Calculations on MnCoIrSi (space group F$\bar{4}$3m) (double counting: fixed, kelvin: 1200) with PBEsol+DMFT at 1200 K with a fixed double counting, paramagnetic yield a calculated paramagnetic-phase band gap from dynamical mean-field theory of 0.0 eV, a maximum persistent local magnetic moment along one axis in the paramagnetic state (DMFT) of 3.4 μ_B and a maximum instantaneous local moment along a single axis (DMFT) of 3.57 μ_B. Calculations on La$_2$NiO$_4$ (space group I4/mmm) (double counting: following, kelvin: 600) with PBEsol+DMFT at 600 K, paramagnetic yield a calculated paramagnetic-phase band gap from dynamical mean-field theory of 0.9 eV, a maximum persistent local magnetic moment along one axis in the paramagnetic state (DMFT) of 1.8 μ_B and a maximum instantaneous local moment along a single axis (DMFT) of 1.89 μ_B. When La2NiO4 (K2NiF4 type, I4/mmm) is measured, the band gap is 4.0 eV.